| formula | symmetry | system | experiment | method | remark | result |
|---|---|---|---|---|---|---|
| Pb2ZrGeO6 | Amm2, orthorhombic | - | - | SevenNet-l3i5 (machine-learned potential) | - | shear modulus (VRH average) 24.21 GPa; Young's modulus E in the Hill approximation 65.81 GPa; VRH Poisson's ratio 0.359; longitudinal wave velocity of the polycrystalline aggregate 3.773 km s⁻¹; polycrystalline transverse sound velocity 1.768 km s⁻¹; Debye temperature from elastic constants 243.2 K |
| hcp Ag | P6_3/mmc, hexagonal | - | Ag (fcc, Fm-3m): shear modulus 29 GPa, Young's modulus 76 GPa (293 K) | EAM (force field) | - | shear modulus (VRH average) 30.10 GPa; Young's modulus E in the Hill approximation 82.41 GPa; elastic stiffness coefficient c11 152.6 GPa; elastic stiffness coefficient c12 92.89 GPa; elastic stiffness coefficient c13 68.86 GPa; elastic stiffness coefficient c33 178.0 GPa |
| InGa2AlSb4 | Pm, monoclinic | - | - | PET-OMAD-S (machine-learned potential) | - | shear modulus (VRH average) 24.42 GPa; Young's modulus E in the Hill approximation 62.52 GPa; VRH Poisson's ratio 0.280; estimated Vickers hardness (empirical correlation) 3.688 GPa; longitudinal wave velocity of the polycrystalline aggregate 3.882 km s⁻¹; polycrystalline transverse sound velocity 2.147 km s⁻¹ |
| NiAg | R-3m, rhombohedral | - | - | EAM (force field) | - | shear modulus (VRH average) 37.02 GPa; Young's modulus E in the Hill approximation 101.2 GPa; elastic stiffness coefficient c11 189.7 GPa; elastic stiffness coefficient c12 100.7 GPa; elastic stiffness coefficient c13 90.68 GPa; elastic stiffness coefficient c33 200.2 GPa |
| InAlO3 | R32, rhombohedral | - | - | SevenNet-l3i5 (machine-learned potential) | - | shear modulus (VRH average) 83.84 GPa; Young's modulus E in the Hill approximation 219.2 GPa; elastic stiffness coefficient c11 333.6 GPa; elastic stiffness coefficient c12 165.8 GPa; elastic stiffness coefficient c13 111.8 GPa; elastic stiffness coefficient c33 277.3 GPa |
| TaSi4C5 | P3m1, trigonal | - | - | PET-OMat-S (machine-learned potential) | - | shear modulus (VRH average) 120.7 GPa; Young's modulus E in the Hill approximation 301.0 GPa; elastic stiffness coefficient c11 400.7 GPa; elastic stiffness coefficient c12 83.52 GPa; elastic stiffness coefficient c13 95.74 GPa; elastic stiffness coefficient c33 436.5 GPa |
| NbSi7C8 | R3m, rhombohedral | - | - | SevenNet-l3i5 (machine-learned potential) | - | shear modulus (VRH average) 102.6 GPa; Young's modulus E in the Hill approximation 262.2 GPa; elastic stiffness coefficient c11 364.8 GPa; elastic stiffness coefficient c12 133.5 GPa; elastic stiffness coefficient c13 92.17 GPa; elastic stiffness coefficient c33 408.2 GPa |
| Mn6IrPt | P-6m2 | - | - | PET-OMat-S (machine-learned potential) | - | shear modulus (VRH average) 96.76 GPa; Young's modulus E in the Hill approximation 246.8 GPa; elastic stiffness coefficient c11 305.1 GPa; elastic stiffness coefficient c12 154.2 GPa; elastic stiffness coefficient c13 109.3 GPa; elastic stiffness coefficient c33 298.5 GPa |
| ordered Hg0.5Zn0.5S | P3m1, trigonal | - | - | Stillinger-Weber (force field) | - | shear modulus (VRH average) 28.08 GPa; Young's modulus E in the Hill approximation 76.04 GPa; elastic stiffness coefficient c11 130.3 GPa; elastic stiffness coefficient c12 67.34 GPa; elastic stiffness coefficient c13 63.88 GPa; elastic stiffness coefficient c33 130.0 GPa |
| ordered W0.25Mo0.75N | P-3m1, trigonal | - | - | PET-MAD-S 1.6 (machine-learned potential) | - | shear modulus (VRH average) 157.6 GPa; Young's modulus E in the Hill approximation 398.3 GPa; elastic stiffness coefficient c11 460.6 GPa; elastic stiffness coefficient c12 191.0 GPa; elastic stiffness coefficient c13 162.3 GPa; elastic stiffness coefficient c33 581.8 GPa |
| zinc-blende CdTe | F-43m | - | shear modulus 14.2 GPa, Young's modulus 35.9 GPa (ceramic, 298 K, hot pressed), C11 53.6 GPa (300 K), C12 38.4 GPa (zincblende, 77 K), C44 20.95 GPa (zincblende, 77 K) | PBE | - | shear modulus (VRH average) 13.81 GPa; Young's modulus E in the Hill approximation 36.73 GPa; elastic stiffness coefficient c11 47.13 GPa; elastic stiffness coefficient c12 30.24 GPa; elastic stiffness coefficient c44 19.20 GPa |
| Mg2GeZnO4 | P4/mmm, tetragonal | - | - | MACE-MPA-0 (machine-learned potential) | - | shear modulus (VRH average) 50.01 GPa; Young's modulus E in the Hill approximation 133.6 GPa; elastic stiffness coefficient c11 190.4 GPa; elastic stiffness coefficient c12 111.5 GPa; elastic stiffness coefficient c13 111.5 GPa; elastic stiffness coefficient c33 173.0 GPa |
| Sr2TiMoO6 | P4/mmm, tetragonal | - | - | MACE-MPA-0 (machine-learned potential) | - | shear modulus (VRH average) 79.72 GPa; Young's modulus E in the Hill approximation 206.0 GPa; elastic stiffness coefficient c11 277.0 GPa; elastic stiffness coefficient c12 111.8 GPa; elastic stiffness coefficient c13 103.8 GPa; elastic stiffness coefficient c33 293.5 GPa |
| Ca2VPtO6 | C2/m, monoclinic | - | - | PET-OMat-S (machine-learned potential) | - | shear modulus (VRH average) 74.98 GPa; Young's modulus E in the Hill approximation 193.2 GPa; VRH Poisson's ratio 0.288; longitudinal wave velocity of the polycrystalline aggregate 6.419 km s⁻¹; polycrystalline transverse sound velocity 3.501 km s⁻¹; Debye temperature from elastic constants 515.6 K |
| HfGeS3Se | P3m1, trigonal | - | - | PET-MAD-S 1.6+D3(BJ) (machine-learned potential) | - | shear modulus (VRH average) 20.27 GPa; Young's modulus E in the Hill approximation 51.25 GPa; elastic stiffness coefficient c11 125.9 GPa; elastic stiffness coefficient c12 42.06 GPa; elastic stiffness coefficient c13 9.15 GPa; elastic stiffness coefficient c33 33.08 GPa |
| D022 Pd3Ta | - | - | - | MACE-MPA-0 (machine-learned potential) | - | shear modulus (VRH average) 95.39 GPa; Young's modulus E in the Hill approximation 251.3 GPa; elastic stiffness coefficient c11 305.7 GPa; elastic stiffness coefficient c12 211.0 GPa; elastic stiffness coefficient c13 175.6 GPa; elastic stiffness coefficient c33 329.5 GPa |
| ordered GaP0.5Sb0.5 | P-4m2, tetragonal | on the lattice of In2PSb | - | PBE | doubtful | shear modulus (VRH average) 23.81 GPa; Young's modulus E in the Hill approximation 47.98 GPa; elastic stiffness coefficient c11 49.85 GPa; elastic stiffness coefficient c12 -2.52 GPa; elastic stiffness coefficient c13 1.08 GPa; elastic stiffness coefficient c33 47.19 GPa |
| α-PbO | - | - | - | rev-vdW-DF2 | - | shear modulus (VRH average) 11.51 GPa; Young's modulus E in the Hill approximation 30.35 GPa; VRH Poisson's ratio 0.318 |
| Hf2Nb2VC5 | R3m, rhombohedral | - | - | PET-MAD-S 1.6 (machine-learned potential) | - | shear modulus (VRH average) 171.1 GPa; Young's modulus E in the Hill approximation 416.7 GPa; elastic stiffness coefficient c11 467.1 GPa; elastic stiffness coefficient c12 131.4 GPa; elastic stiffness coefficient c13 142.2 GPa; elastic stiffness coefficient c33 451.4 GPa |
| Al3As2P | Cmc2_1, orthorhombic | - | - | MACE-MPA-0 (machine-learned potential) | - | shear modulus (VRH average) 35.82 GPa; Young's modulus E in the Hill approximation 94.32 GPa; VRH Poisson's ratio 0.317; estimated Vickers hardness (empirical correlation) 5.409 GPa; longitudinal wave velocity of the polycrystalline aggregate 6.452 km s⁻¹; polycrystalline transverse sound velocity 3.343 km s⁻¹ |
| FePd3B4 | Pm, monoclinic | - | - | PET-OMat-S (machine-learned potential) | - | shear modulus (VRH average) 65.52 GPa; Young's modulus E in the Hill approximation 176.8 GPa |
| Hf2SiN4 | Cc | - | - | MACE-MPA-0 (machine-learned potential) | - | shear modulus (VRH average) 77.92 GPa; Young's modulus E in the Hill approximation 199.1 GPa; VRH Poisson's ratio 0.278; longitudinal wave velocity of the polycrystalline aggregate 5.316 km s⁻¹; polycrystalline transverse sound velocity 2.950 km s⁻¹; Debye temperature from elastic constants 431.1 K |
| TiSi4C5 | I-4m2, tetragonal | - | - | PET-OMat-S (machine-learned potential) | - | shear modulus (VRH average) 96.00 GPa; Young's modulus E in the Hill approximation 246.9 GPa; elastic stiffness coefficient c11 422.6 GPa; elastic stiffness coefficient c12 29.13 GPa; elastic stiffness coefficient c13 121.6 GPa; elastic stiffness coefficient c33 340.1 GPa |
| Pb2CdSe3 | P-3m1 | - | - | PBE | - | shear modulus (VRH average) 20.01 GPa; Young's modulus E in the Hill approximation 53.09 GPa; elastic stiffness coefficient c11 75.37 GPa; elastic stiffness coefficient c12 39.44 GPa; elastic stiffness coefficient c13 38.83 GPa |